GeIBr (space group P3m1), SL with (m, n) = (1, 1) / r²SCAN+rVV10 / volumetric mass density 4.800 g cm⁻³ / ⟨d_NN⟩ 2.886 angstrom / unit-cell edge length a 4.119 angstrom / unit cell dimension c 6.581 angstrom / mean separation ⟨d⟩ between iodine and its 3 closest neighbors 2.977 angstrom / mean separation ⟨d⟩ between bromine and its 3 closest neighbors 2.840 angstrom
PdPtGe (space group P6_3mc) / OFR2 / near-Fermi-level density of states (DOS, window half-width ≈ 0.4 eV) 0.334 states/eV per atom